Q: What does PBEsol give for Pb substituting for Ga (next to 6 Ga and 6 Ta) in Ta3MoGa2C2 in P3m1 (1 in 8)?
A: The density of states N(E) averaged over approximately EF ± 0.4 eV is 0.428 states/eV per atom.

Q: What does HSE06 give for Ni replacing Pd (next to 4 Nb and 8 Pd) in ScNbPd6 in P4/mmm, #123 (on 1 of 24 sublattice sites)?
A: The density of states N(E) averaged over approximately EF ± 0.4 eV is 0.314 states/eV per atom.

Task: estimate the PBEsol result for a neutral Hf-on-Ta antisite (site 2 of 3) in HfTa5C6 in P4/mmm (48-atom cell).
Answer: density of states N(E) averaged over approximately EF ± 0.4 eV 0.291 states/eV per atom

Q: What does PBEsol give for Pb replacing In in Pd4In3 in R-3, #148 (on 1 of 12 sublattice sites)?
A: The density of states N(E) averaged over approximately EF ± 0.4 eV is 0.356 states/eV per atom.